Computed values

Cd3Hg2SeS4 [Imm2, #44]
functional: r2SCAN meta-GGA
formation energy from the elements: -0.54 eV per atom

CuHg2GaTe2S2 [C2]
functional: PBEsol+D3(BJ)
remark: doubtful: it includes the strain energy of another functional's geometry
formation energy from the elements: -0.25 eV per atom

Ag3Cu [R-3m, #166], (11-20) facet, d_slab = 12.7 Å
functional: vdW-DF3-opt2
DOS within ~0.2 eV of EF: 0.312 states/eV per atom

BaHOBr [Pnma, #62], (010) facet, d_slab = 10.8 Å
functional: PBEsol+D3
ionization potential: 5.69 eV

ZnSi3O7 [Cc, #9], neutral V(Zn) center, supercell size: 44 atoms
functional: DD-r2SCANH
remark: doubtful
theoretical widest DOS gap near the Fermi level EF: 3.278 eV

LaNiSiN [P4/nmm]
functional: r2SCAN meta-GGA
DOS within ~0.4 eV of EF: 0.436 states/eV per atom

Hf2TiSSe5 [P3m1, #156], neutral V(S) center, supercell size: 36 atoms
functional: r2SCAN+D3(BJ)
average outward breathing displacement of the defect's nearest neighbours: 0.006 Å
maximum host-atom displacement: 0.058 Å

LiFeMoO4Cl [P21/m], In substituting for Fe, 1 in 4
functional: EV93
total magnetization of the cell: 11 Bohr magnetons
largest single-site spin moment (m_max): 3.471 Bohr magnetons

SrNiIn [Pnma, #62]
functional: HSE06 hybrid DFT
theoretical Eg: 0.00 eV

PbSe (lead selenide) [P-3m1, #164], neutral V(Pb) center, supercell size: 36 atoms
functional: rSCAN
theoretical widest DOS gap near the Fermi level EF: 0.336 eV
theoretical HOMO-LUMO gap: 0.000 eV
experiment: undoped PbSe (phase not stated): band gap 0.27 eV (300 K, direct, at L point)

PdZn5 [Amm2, #38], (010) facet, d_slab = 5.6 Å
functional: HSE06 hybrid DFT
theoretical Eg: 0.00 eV

Ga5P4Sb [I-4, #82], (100) facet, d_slab = 17.6 Å
functional: HSE12s+SOC
theoretical smallest direct gap: 1.681 eV

SiSn [Fmmm], neutral Sn vacancy, 32-atom cell
functional: HISS
DOS within ~0.4 eV of EF: 0.154 states/eV per atom

YRhPO [P4/nmm, #129], (100) facet, d_slab = 7.8 Å
functional: DFT (PBEsol)
surface energy γ: 1.33 J/m²

SrAs [Immm, #71], (100) facet, d_slab = 9.1 Å
functional: HSE06 hybrid DFT
theoretical smallest direct gap: 0.963 eV

Y4Rh3Pt [P4/mmm, #123], Al(Pt) center, 1-in-4 replacement
functional: HSE06 hybrid DFT
DOS within ~0.4 eV of EF: 0.431 states/eV per atom

Mn5FeCo6 [Cmmm, #65]
functional: PET-OMat-S (machine-learned potential)
B0: 145 GPa

Ta2Ru [P4/mmm], (101) surface, 12.1 Å film
functional: TASK
work function: 3.66 eV

Mg2Cd3Se2Te3 [Imm2, #44]
functional: HSE06 hybrid DFT
theoretical widest DOS gap near the Fermi level EF: 1.898 eV
theoretical HOMO-LUMO gap: 1.898 eV

TlPdF3 [Pm-3m, #221], In(Tl) center, 1-in-8 replacement
functional: r2SCAN meta-GGA
cell length a: 4.273 Å
avg. dopant–NN distance (12 neighbors): 3.021 Å
per-atom volume change ΔV/V0: -0.007 %

Sc4Cu5Ag [Amm2, #38]
functional: SG4
atomic volume: 16.1 Å³/atom

Sc3CoAl5 [Amm2, #38], Ir(Co) center, 1-in-4 replacement
functional: AM05
remark: doubtful: it includes the strain energy of another functional's geometry
substitution energy E_sub: -1.09 eV

Y3Cu4Si2 [C2/m, #12], (001) facet, d_slab = 7.7 Å
functional: HSE06 hybrid DFT
work function: 3.47 eV

Sr2AuIn6 [P-3m1, #164]
functional: r2SCAN meta-GGA
DOS within ~0.4 eV of EF: 0.484 states/eV per atom